gas-phase reaction Ti(MeCp)Br3 → Ti(MeCp)Br2 + Br / PBE0-D3(BJ) / initial-state Ti-Br bond length for the ligand that is lost 2.373 Å / overall Wiberg-Mayer bond order between the leaving ligand and the rest of the complex 0.98 / relaxed bond force constant k_relaxed for the bond that dissociates 174 N/m / q_Bader(LG), reactant (LG = leaving group) -0.54 e / vertical electronic dissociation energy (unrelaxed fragments) 342 kJ mol⁻¹